| Compound | System | Method | Remark | Average C–W bond length [Å] | Mean W-W bond length [Å] |
|---|---|---|---|---|---|
| amorphous W<sub>2</sub>C (a-W<sub>2</sub>C) | no spin polarization, coordination shell cut off at Σr_cov + 0.45 Å | r²SCAN | a learned potential made the glass | 2.19 | 3.00 |